## Ge2OF4 (Cc)
r2SCAN+rVV10 results
remark: elastically unstable
density: 3.45 g cm⁻³

## Sc2RuPt3Si4 (P-4m2)
DFT-r2SCAN results
density of states at the Fermi energy: 0.32 per eV per atom